DFT results

Formula; Space group; System; Method; Remark; Result
La3In4I; I4/mcm; -; PBEsol; -; volume 28.5 Å³ per atom
CoPtSi4; P4/mmm; (101) face, 6.4 Å thick layer; PBEsol; -; density of states within about 0.2 eV of the Fermi level 0.209 states/eV per atom
Li2Au3Sn; C2/m; (010) face, 8.4 Å thick layer; PBE; -; density of states within about 0.2 eV of the Fermi level 0.255 states/eV per atom
NaTlIn2C2; P-6m2; Pb substituting for Tl, 1 in 4; WC; doubtful: it includes the strain energy of another functional's geometry; substitution energy 0.29 eV
Na2HCl; R-3m; (11-20) surface, 5.6 Å film; PBEsol; -; ionization potential 4.56 eV
YGaSe3; P3m1; neutral Se vacancy (next to 3 Ga), 35-atom cell; PBE+D3(BJ); -; "calculated widest gap near the Fermi level 0.427 eV; calculated gap between filled and empty levels 0.427 eV"
WSeTe; P-6m2; Sc atom occupying a W lattice site (Sc_W) (next to 6 Se), 1/8 substitution; HSE06; doubtful: the moment doesn't fit the electron count, so bands are partly filled on this k-mesh; "calculated gap between filled and empty levels 0.000 eV; net spin moment of the cell 2 μB; largest spin moment on one atom 0.595 μB"
CoNiCu; I4mm; (110) face, 8.8 Å thick layer; PBE; -; surface energy 2.03 J/m²
rock-salt ScN; Fm-3m; (001) surface, 4.5 Å film; PBE; -; surface energy 1.16 J/m²
GeSiCSn; R3m; (11-20) surface, 3.7 Å film; PET-MAD-S 1.6 (machine-learned potential); -; surface energy 0.97 J/m²
Ta5NbC3; P1; neutral Nb-on-C antisite (next to 1 Nb and 5 Ta), 36-atom cell, from the pure elements; MACE-MPA-0 (machine-learned potential); -; formation energy 8.39 eV
pyrite-type NiS2; Pa-3; (110) face, 5.9 Å thick layer; PBEsol; -; density of states within about 0.2 eV of the Fermi level 0.670 states/eV per atom
ordered Sc0.5In0.5N; Pmmn; (010) face, 6.8 Å thick layer; LDA; -; surface energy 1.18 J/m²
CdAl2; Immm; (100) face, 4.3 Å thick layer; MACE-MPA-0 (machine-learned potential); -; surface energy 0.75 J/m²
SnPtSSe3; P3m1; Br atom occupying a S lattice site (Br_S), 1/4 substitution; SevenNet-0 (machine-learned potential); doubtful: it includes the strain energy of another functional's geometry; substitution energy -0.56 eV
ordered SrZr0.5Ti0.5O3; I4/m; (100) face, 8.4 Å thick layer; PBEsol; -; surface energy 1.14 J/m²